Calculated properties

TiSiO4 (space group I-4) by DFT-PBE (remark: doubtful) => electron effective mass 3.68 mₑ
HgPbS2 (space group R3m) by DFT-PBE => electron effective mass 0.13 mₑ
monoclinic ZrO2 (space group P21/c) by AM05 => electron effective mass 1.62 mₑ
Zn2CdMgO4 (space group P3m1), +2.25% [11-20] uniaxial strain, lateral dimensions fixed by DFT-PBEsol => electron effective mass 0.14 mₑ
Li3As2SbO6 (space group C2/m) by PW91 => electron effective mass 0.41 mₑ
CdHgCs4Te2 (space group R-3m), +2% biaxial strain in (0001), no Poisson relaxation by DFT-PBE (remark: doubtful: the k-points may have missed a band edge, or a crossing of bands) => electron effective mass 0.35 mₑ
B2 KI, +2.4% biaxial strain in (110), no Poisson relaxation by rSCAN => electron effective mass 0.31 mₑ [lab value: unstrained KI (phase not stated): electron mass = 0.536 m_e (polaron mass, at 5 K or lower, cyclotron resonance)]
Ca4NSbBr2 (space group I-4m2), 2 GPa by DFT-PBEsol => electron effective mass 0.38 mₑ
ordered Zn0.5Hg0.5Br2, 2D form, biaxial in-plane strain ε = +1.2% by SCAN => electron effective mass 0.46 mₑ
TiZrBa2O6 (space group P4/mmm), under uniaxial strain of -1.5% in the [110] direction by DFT (r2SCAN) (remark: doubtful) => electron effective mass 0.74 mₑ
HfZrO4 (space group P-4m2), +1% uniaxial strain along [110] by DFT-PBE => electron effective mass 0.87 mₑ
ZnCdMgSe3 (space group P3m1) by DFT (r2SCAN) => electron effective mass 0.15 mₑ